* SF6 adsorbed on bare Si(100), with buckled dimers (p(2×2)), coverage 0.85 per nm², intact: ωB97M-V//r2SCAN+rVV10 (remark: the same calculation in r2SCAN+rVV10 missed its lab check; at best metastable, as a reacted form is lower in r2SCAN+rVV10) adsorption energy, negative when adsorption is favourable -0.29 eV
* aqueous-phase Si–O bond rupture by HF2⁻ in a strained SiO2 model (SiF2-O unit of the SiF2O(SiH2O) ring), with 3 extra explicit water molecules and 1 M etchant, via an associative route: PBE0-D3(BJ)/SMD//B3LYP-D4 (remark: this method missed its lab check; no saddle was found, so a constrained structure stands in for it) activation free energy from the separated reactants to the first transition state (Si–O bond formation) at 25 °C 32.3 kJ/mol
* the third transition state in the aqueous cleavage of the Si-N bond of Si(NH2)3-NHBH2 (a cluster model of SiBN) by water, 3 further explicit waters, in pure water, associative path; at this point: Si-N breaks and H transfer: B3LYP-D4/C-PCM Si-N bond distance (bond to the leaving group) 2.672 Å, magnitude of the unstable-mode frequency 201 cm-1
* van der Waals stack of two oppositely oriented HfSe2 monolayers in the AbC AcB arrangement, under +2% biaxial strain, stacking listed bottom to top, anions in uppercase: optB86b-vdW (remark: not checked against measurements) electrostatic potential difference (vacuum above minus vacuum below) 63.5 mV, wavenumber of the rigid-layer shear mode 11.7 cm-1, layer-breathing phonon frequency with the layers treated as rigid 26.6 cm-1, difference in mean electrostatic potential at the atomic sites (upper layer minus lower) 53.3 mV
* chromium atom replacing sulfur in a free-standing 2H-MoS2 monolayer: HSE06 (remark: a hybrid suits the metal reservoir poorly; a lower bound, as the guest's own compounds aren't counted; not checked against measurements) neutral defect formation energy (Mo-rich, Cr from bcc Cr) 1.75 eV, neutral defect formation energy (S-rich, Cr from bcc Cr) 3.21 eV
* F-doped anatase TiO2 with 4 F substituting for O and 1 titanium vacancy per 8 formula units, lowest-energy config. found, stress σ = 0, s.g. P2, ideal anatase axes a ≤ b: PBEsol on r2SCAN+rVV10 geometries (remark: not checked against measurements) mean Born dynamical charge of titanium in the a direction 5.88 e, mean Born effective charge Z*bb of Ti 5.88 e, mean titanium Born dynamical charge along c 5.33 e, mean Born dynamical charge of oxygen in the a direction -2.85 e, mean Born effective charge Z*bb of O -2.85 e, mean oxygen Born dynamical charge along c -2.67 e
* Ta (Im-3m), under a constant hydrostatic pressure of 8 GPa, in tension along [100], other stresses relaxed, stress and strain counted from the hydrostatic state: r2SCAN minimum Ta–Ta distance at maximum stress among atoms that are neighbors in the unstrained crystal 2.89 Å, largest separation of initially neighboring tantalum atoms at the highest stress reached 3.80 Å
* Pd at the fcc Cu Σ5 (310)[001] symmetric tilt GB, one impurity atom per 0.81 nm²: PBEsol (remark: only its sign in r2SCAN was checked against measurements) Rice-Wang change in work of separation per solute atom, solute at its most stable site on either fracture surface (negative if embrittling) 0.38 eV
* InGaZnO4 (amorphous, low density, 4.75 g/cm³), O atom (bonded to 2 In and 2 Zn at 2.05 to 2.21 Å), defect-free quenched configuration #4: LAK on r2SCAN geometries (remark: such values missed their lab check; a learned potential made the glass) ¹⁷O quadrupole coupling C_Q (eQV_zz/h) 2.17 MHz
* tetragonal rutile O2Sn, Sn-site C (C_Sn), direction-averaged, neutral vacancy-interstitial-type complex with carbon off-center, concentration 1x10^20 cm^-3: r2SCAN + T-matrix and Boltzmann transport (remark: this method missed its lab check) drop in κ_lat at room temperature 49 %, 1/κ_defective − 1/κ_pristine at room temperature 21 m K/kW
* CH3N(CH2)CH3(a) → CH3N(CH)CH3(a) + H(a) on RhAl(110)-Al/Rh: r2SCAN+rVV10//rev-vdW-DF2 (remark: the same calculation in rev-vdW-DF2 missed its lab check) intrinsic activation energy of the surface step, from the adsorbed reactant 0.69 eV
* gas-phase reaction BCl2(O2CH) → BHCl2 + CO2: transition-state theory on r2SCAN-D4//PBE0-D3(BJ) (remark: not checked against measurements) common logarithm of the unimolecular rate coefficient in the high-pressure limit (s⁻¹), 200 °C -4.3, common logarithm of the unimolecular rate coefficient in the high-pressure limit (s⁻¹), 300 °C -1.3, common logarithm of the unimolecular rate coefficient in the high-pressure limit (s⁻¹), 400 °C 0.8
* MoBr4* → MoBr3* + Br* on Mo(110): harmonic transition-state theory on r2SCAN+rVV10//rev-vdW-DF2 (remark: the same calculation in rev-vdW-DF2 missed its lab check on barriers; the path may rise further; it probably has a faster way to split; only an estimate, as no saddle converged; a reactant or product has no intact minimum; further bonds break past the saddle) decadic logarithm of the forward rate coefficient in s⁻¹ at 200 °C 12.1, decadic logarithm of the forward rate coefficient in s⁻¹ at 300 °C 12.1, decadic logarithm of the forward rate coefficient in s⁻¹ at 400 °C 12.1, log10 of the reaction probability per incident gas molecule at 300 °C 0.0
* GaEt3 adsorbed on Si0.5Ge0.5(100)-(2×1), with one Cl on each dimer atom, coverage 0.82 per nm², reacted: split into GaC4H10Cl (with Cl from the surface, on Cl) and C2H5 (on Ge), 1 Ga-C bond opened: RPBE-D3//r2SCAN+rVV10 (remark: not checked against measurements; one random arrangement of the alloy; other products may be lower) reactive adsorption energy E_ads vs. gas-phase adsorbate (more negative = stronger binding) -1.22 eV
* single F-for-O substitution in amorphous-phase In2O3, O site originally coordinated by three In atoms at 2.09, 2.14 and 2.17 Å: DD-PBE0 (remark: a learned potential made the glass; not checked against measurements; one site in one model) ΔE for filling V_O with ½F2 (q = +2 → +1, EF = E_CBM, negative if favorable) -3.41 eV
* cyclo[C(CHCH2)CHCHCHCH]* + O* → cyclo[C(CHCH)CHCHCHCH]* + OH* on Co(0001): optB88-vdW//rev-vdW-DF2 (remark: the same calculation in rev-vdW-DF2 missed its lab check) transition-state energy relative to the separately adsorbed reactants 1.16 eV
* gaseous HfF3(OH2), name: aquatrifluorohafnium: ωB97M-V//ωB97X-D3(BJ) (remark: not checked against measurements) ionization energy (adiabatic) 6.13 eV
* SiMe3(OEt) adsorbed on α-cristobalite SiO2(101) with 2.4 OSiMe3 and 2.4 OH per nm², coverage 0.61 × 10¹⁴ cm⁻², molecular state: RPBE-D3//r2SCAN+rVV10 (remark: not checked against measurements; distant slab atoms move, so it may depend on the cell's size; one of several forms of this termination) adsorption energy, negative when adsorption is favourable -0.56 eV
* a free-standing (001) film of 6 cation layers cut from polar orthorhombic (Pca21) HfO2, polar axis c, with 1 × (NH2⁻ added on the positive face and H⁺ added on the negative face) per 26 Å² cell: r2SCAN+rVV10 (remark: not checked against measurements) interlayer spacing between cation layers 1 and 2 (numbered from the positively polarized surface) 2.401 Å, interlayer spacing between cation layers 2 and 3 (numbered from the positively polarized surface) 2.499 Å, interlayer spacing between cation layers 3 and 4 (numbered from the positively polarized surface) 2.502 Å, interlayer spacing between cation layers 4 and 5 (numbered from the positively polarized surface) 2.528 Å, interlayer spacing between cation layers 5 and 6 (numbered from the positively polarized surface) 2.486 Å
* alpha-Al2O3 (R-3c), interstitial Ni, charge +2, 2 unpaired electrons, no free-carrier scattering, 1e20 defects/cm³, averaged over directions: r2SCAN + T-matrix and Boltzmann transport (remark: this method missed its lab check on dopants that give free carriers; the defect's scattering is probably a little low; leaves out scattering by the defect's spin or reorientation) drop in κ_lat at room temperature 23 %, 1/κ_defective − 1/κ_pristine at room temperature 7.5 m K/kW
* bare Ru(0001), hexamethyldisilazane adsorbed, 1.01 nm² cell, gas at 10 Pa: transition-state theory on optB88-vdW//r2SCAN+rVV10 (remark: not checked against measurements) log₁₀ of the equilibrium fractional surface coverage of the undissociated molecule at 250 °C, reactions excluded -5.0
* gas-phase ligand exchange SiH(N(CH3)2)3 + AlH3 → SiH2(N(CH3)2)2 + AlH2(N(CH3)2): PW6B95-D3(BJ)//ωB97X-D3(BJ) (remark: not checked against measurements; the saddle lies below the separated products) 298 K activation enthalpy for the singlet channel measured from the separated-reactant asymptote -71.4 kJ/mol
* D022 Al3V: RPBE//rev-vdW-DF2 (remark: not checked against measurements) free energy of formation at 200 °C from harmonic phonons -0.242 eV atom⁻¹, free energy of formation at 300 °C from harmonic phonons -0.234 eV atom⁻¹, free energy of formation at 400 °C from harmonic phonons -0.226 eV atom⁻¹
* interstitial Al in amorphous Zr2Al2O7, charge state +3, averaged over the lowest-energy site in each cell: r2SCAN (remark: a learned potential made the glass) Bader charge on the Al atom 2.58 e, N↑ − N↓ 0 μ_B
* AlNi (Pm-3m), stretched along [110], otherwise unconstrained: r2SCAN (remark: past the first instability in r2SCAN) true axial stress σt under 25% tensile strain 27.8 GPa, true axial stress σt under 27.5% tensile strain 27.2 GPa
* gas-phase reaction TeHPh → TeH + Ph: a collision-limit estimate on ωB97M(2)//PBE0-D3(BJ) (remark: not checked against measurements; spin-orbit coupling is treated only roughly) log10 of the upper-bound first-order rate constant (s⁻¹) in the high-pressure limit at 200 °C -12.7, log10 of the upper-bound first-order rate constant (s⁻¹) in the high-pressure limit at 300 °C -7.5, log10 of the upper-bound first-order rate constant (s⁻¹) in the high-pressure limit at 400 °C -3.8
* initially bare Ge(100), with buckled dimers (p(2×2)), after adsorbing 3.1 Br per nm², 1.28 nm² cell: r2SCAN+rVV10 (remark: from a provisional projection) average Br–Ge ICOHP of added Br bonded to 1 Ge -5.75 eV, avg. Br-Ge bond order from ICOBI, added Br on 1 Ge 0.92
* OH-terminated amorphous TiO2 (4.1 OH nm⁻²), reaction O-H* + Si(nPr)(OMe)3 → O-Si(nPr)(OMe)2* + MeOH (Si(nPr)(OMe)3 = trimethoxy(propyl)silane), 1.46 nm² surface unit cell, gas-phase pressure of 10 Pa: transition-state theory on ωB97M-V//r2SCAN+rVV10 (remark: r2SCAN+rVV10 missed its lab check on sticking probabilities; one patch of a glass that a learned potential made; the saddle covers only part of the step; the saddle may be that of another motion; with estimated vibrations) Arrhenius activation energy Ea with the adsorbed state as initial state, T = 250 °C 0.56 eV, log10(k/s⁻¹) from the adsorbed state at 250 °C 5.4, lg(k_rev/s⁻¹), T = 250 °C 12.4, log10 of the reaction probability at 250 °C -2.3
* orthorhombic (Pca2_1) Hf0.5Zr0.5O2(001) ferroelectric capacitor with Mo(110) electrodes at zero bias, 8 cation planes thick, ordered alloy, bcc Mo strained to fit the film, abrupt single-domain model, polarization counted from cubic fluorite, with 1/6 O added for each outermost cation at its top interface, polarized toward the top interface, planes counted from the interface that the polarization points away from: r2SCAN+rVV10 (remark: not checked against measurements) N(EF) in cation plane 1 0.083 per eV per cation, N(EF) in cation plane 2 0.0045 per eV per cation, N(EF) in cation plane 3 0.00026 per eV per cation, N(EF) in cation plane 4 2.1e-05 per eV per cation, N(EF) in cation plane 5 4.9e-05 per eV per cation, N(EF) in cation plane 6 0.00071 per eV per cation
* gaseous W(NtBu)2(NMe2)2, name: bis(tert-butylimido)bis(dimethylamido)tungsten (BTBMW): binary-encounter-Bethe (BEB) theory on Hartree-Fock orbitals with an ωB97M-V threshold (remark: not checked against measurements; Hartree-Fock's electronic state may differ from DFT's) electron-impact ionization rate constant (Maxwellian EEDF, Te = 2 eV) 1.3e-15 m³/s, electron-impact ionization rate constant (Maxwellian EEDF, Te = 3 eV) 8.9e-15 m³/s, electron-impact ionization rate constant (Maxwellian EEDF, Te = 5 eV) 5.6e-14 m³/s, electron-impact ionization rate constant (Maxwellian EEDF, Te = 10 eV) 3e-13 m³/s
* AlN(0001) slab with a mixed top termination of 75% Al–NH2 and 25% Al–NH3, surface N atom (bonded to 3 H and Al; donating an H bond to F, donating 3 H bonds to N; level with the adsorbate-free surface's top heavy atom) beside reacted XeF2 (split into Xe (with no bond to the surface), F (with no bond to the surface) and F (on Al)), 1.00 nm⁻² coverage: PBEsol ΔSCF on r2SCAN+rVV10 geometries (remark: its lab check passed, but had no case like this; the slab has an unscreened polarization field; the slab's own field lowers the top's lines by roughly 0.55 eV against the substrate's; other products may be lower) nitrogen 1s ionisation energy referred to the adsorbate-free surface's vacuum level after calibration against a single measured line 402.53 eV, N 1s BE shift from the substrate signal 1.69 eV
* gas-phase dissociative electron attachment e⁻ + CuH(acac) → Cu(acac)⁻ + H, acac: acetylacetonato: r2SCAN-D4//ωB97X-D3(BJ) (remark: not checked against measurements; the double hybrid and the other functionals disagree) thermochemical threshold Eth(0 K) 1.74 eV